Calculated properties

low-cristobalite SiO$_{2}$(101) carrying 4.9 single (Q³) SiOH groups per 100 Å², reaction O-SiH2(NHtBu)* + NH2 → O-SiH(NHtBu)* + NH3 (hydrogen abstraction by a radical; following O-H* + SiH2(NHtBu)2 → O-SiH2(NHtBu)* + tBuNH2; the grafted Si is bonded to one O of the surface), 1.63 nm² surface cell | HSE06-D3(BJ)//r2SCAN+rVV10 with a CCSD(T) cluster correction (remark: not checked against measurements; depends by tenths of an eV on whether the radical is hydrogen-bonded; depends on whether the radical takes a hydrogen bond) | energy barrier relative to the adsorbed reactants 0.63 eV | relative energy of the TS (separated reactants = 0) 0.15 eV | activation barrier for the reverse reaction, starting from the adsorbed products 1.45 eV | overall barrier E$_{b}$ (biggest climb from any state to a downstream state, up to and including desorption) 0.63 eV